{"compound": "WNb2S6", "space_group": "#12", "system": "two-dimensional crystal, 1 layer thick", "method": "DFT (LDA)", "WF [eV]": 5.8}
{"compound": "IrPtSn4", "space_group": "P4/mmm", "system": "(101) surface, 14.8 Å film", "method": "hybrid DFT (HSE06)", "WF [eV]": 4.3}
{"compound": "CuAg4", "space_group": "#129", "system": "(100) facet, 7.1 Å slab", "method": "DFT (r2SCAN)", "WF [eV]": 4.2}
{"compound": "AlAu2Ba6", "space_group": "#69", "system": "(100) facet, 11.4 Å slab", "method": "DFT (r2SCAN)", "WF [eV]": 2.4}
{"compound": "YTi2Ir2", "system": "(100) film, about 8 Å thick (on the ordered crystal's own axes), with Co for the outermost Ir", "method": "hybrid DFT (HSE06)", "WF [eV]": 3.1}
{"compound": "ZnIrMg", "space_group": "#107", "system": "(110) facet, 8.9 Å slab", "method": "r2SCAN+SOC", "WF [eV]": 4.4}
{"compound": "PdPt5", "space_group": "#123", "system": "(110) facet, 7.8 Å slab", "method": "DFT-PBEsol", "WF [eV]": 5.6}
{"compound": "InCuMg4", "space_group": "#15", "system": "(001) facet, 9.9 Å slab", "method": "WC", "WF [eV]": 3.2}
{"compound": "In2AlSb3", "space_group": "Cmc21", "system": "(100) surface, 8.9 Å film", "method": "DFT (r2SCAN)", "WF [eV]": 4.5}
{"compound": "SnPd5Se2", "system": "Pd-site Mn (Mn_Pd) (10-fold site) in a sheet, 1 of 20 replaced", "method": "r2SCAN+rVV10", "remark": "doubtful", "WF [eV]": 5.0}
{"compound": "BiYO2I2", "system": "I-site Te (Te_I) (next to 1 Bi, 4 I, 4 O and 4 Y) in a sheet, 1 of 8 replaced", "method": "hybrid DFT (HSE06)", "remark": "doubtful: the run may have ended in a false, metastable or unconverged electronic or spin state", "WF [eV]": 6.5}
{"compound": "AgFeSc2", "space_group": "#123", "system": "(110) facet, 6.6 Å slab", "method": "HISS+SOC", "remark": "doubtful", "WF [eV]": 3.7}
{"compound": "PtIr2", "system": "(010)-oriented film, film thickness ~12 Å", "method": "PBEsol+SOC", "WF [eV]": 5.7}
{"compound": "ZnAu2Hf", "space_group": "#225", "system": "(110) facet, 9.2 Å slab", "method": "WC", "WF [eV]": 4.6}
{"compound": "NiTi2As", "space_group": "#11", "system": "(010) facet, 5.4 Å slab", "method": "DFT (r2SCAN)", "WF [eV]": 3.8}
{"compound": "SnSc2N", "system": "(11-20)-oriented film, thickness t ≈ 10 Å (ordered-cell indices), Y substitution at the outermost Sc sites", "method": "DFT (r2SCAN)", "WF [eV]": 2.8}
{"compound": "CoIr", "space_group": "#164", "system": "(10-11) facet, 4.4 Å slab", "method": "HISS", "remark": "doubtful", "WF [eV]": 4.6}
{"compound": "InTi8", "space_group": "#139", "system": "(100) facet, 8.9 Å slab", "method": "DFT (r2SCAN)", "WF [eV]": 3.2}
{"compound": "Pt2HfScSr", "space_group": "#119", "system": "(100) facet, 6.8 Å slab", "method": "hybrid DFT (HSE06)", "WF [eV]": 3.5}
{"compound": "Os2PuSi2", "space_group": "#139", "system": "(100) facet, 4.1 Å slab", "method": "DFT (LDA)", "WF [eV]": 4.6}
{"compound": "BaPt2Ga2", "system": "(100) film, about 9 Å thick, with In for the outermost Ga", "method": "hybrid DFT (HSE06)", "WF [eV]": 3.3}
{"compound": "In3Rh2La3", "space_group": "#12", "system": "(010) facet, 9.6 Å slab", "method": "DFT-PBEsol", "WF [eV]": 3.5}
{"compound": "GaCuZr", "space_group": "#62", "system": "(010) facet, 4.1 Å slab", "method": "r2SCAN+rVV10", "WF [eV]": 4.4}
{"compound": "Zr2Hf6N", "space_group": "#225", "system": "(111) facet, 20.6 Å slab", "method": "r2SCAN+SOC", "WF [eV]": 4.5}